DFT results

| formula | space group | case | functional | remark | result |
|---|---|---|---|---|---|
| SrMnNiGe2 | I-4m2 | (100) surface, 8.3 Å film | r2SCAN | - | density of states within about 0.2 eV of the Fermi level 0.481 states/eV per atom; spin polarisation near the Fermi level 8.82 %; largest spin moment on one atom 3.869 μB |
| AgCoLa$_2$ | P2$_1$/m | (010) slab, 4.5 Å film | r²SCAN+rVV10 | doubtful | density of states within about 0.2 eV of the Fermi level 0.612 states/eV per atom |
| Mg2PtAg3O6 | - | (010) film, about 14 Å thick ({11-20} on the underlying hexagonal axes) | LDA | - | density of states within about 0.2 eV of the Fermi level 0.577 states/eV per atom |
| AlAs$_2$Zr$_6$ | P$\bar{6}$2m | (10$\bar{1}$0) slab, 19.0 Å film | HSE06 | - | density of states within about 0.2 eV of the Fermi level 0.471 states/eV per atom |
| InSnSr$_2$ | P2$_1$/m | (100) slab, 18.7 Å film | r2SCAN | - | density of states within about 0.2 eV of the Fermi level 0.507 states/eV per atom |
| ordered InSbSe$_{1.5}$Te$_{1.5}$ | P1 | free-standing 2D crystal, 2 layers | HISS | - | density of states within about 0.2 eV of the Fermi level 0.178 states/eV per atom |
| Mn2Au3Al | P4mm | - | r2SCAN | - | density of states within about 0.2 eV of the Fermi level 0.273 states/eV per atom; spin polarisation near the Fermi level -5.77 %; largest spin moment on one atom 4.279 μB |
| AgMn$_2$Pd$_6$ | C2/m | (001) slab, 7.8 Å film | r²SCAN+rVV10 | not the ground state | density of states within about 0.2 eV of the Fermi level 0.581 states/eV per atom; spin polarisation near the Fermi level -26.01 %; largest spin moment on one atom 4.335 μB |
| Mg6InGa5 | C2/m | (010) surface, 6.4 Å film | HSE06 | - | density of states within about 0.2 eV of the Fermi level 0.396 states/eV per atom |
| Fe2Ni3Cu | P4/mmm | - | PBEsol | - | density of states within about 0.2 eV of the Fermi level 0.750 states/eV per atom; spin polarisation near the Fermi level -38.14 %; shear modulus (Hill average) 92.79 GPa; Young's modulus (Hill average) 241.5 GPa; elastic constant C11 358.0 GPa; elastic constant C12 75.01 GPa |
| Pt3Cu2In | Cmmm | (010) surface, 6.0 Å film | PBEsol | - | density of states within about 0.2 eV of the Fermi level 0.457 states/eV per atom |
| L10 IrTa | - | (110) slab, 10.1 Å film | mBEEF | - | density of states within about 0.2 eV of the Fermi level 1.041 states/eV per atom |